First-principles data

Compound	Space group	System	Method	Remark	Result
SiTe	Cmc21, #36	-	HSE06+D3(BJ)	-	min. optical phonon freq. at Γ (imag. as negative) 63.29 cm⁻¹
PbLaS2F	P4/nmm, #129	-	DFT (PBEsol)	doubtful: the gap is so narrow that the bands may be crossed or inverted	calculated E_g (direct) 0.581 eV
MgB2GeO6	R-3, #148	ε_biax = +4.5% in the (11-20) plane, all other strains zero	HISS+SOC	-	calculated band gap 7.06 eV
NaTlFe2S4	C2, #5	-	DFT (PBEsol)	-	lattice constant a 6.914 Å; lattice parameter b 10.49 Å; unit-cell parameter c 5.099 Å; density 4.618 g/cc; average nearest-neighbour interatomic distance 2.378 Å; cell angle beta (conventional cell) 114.7 degrees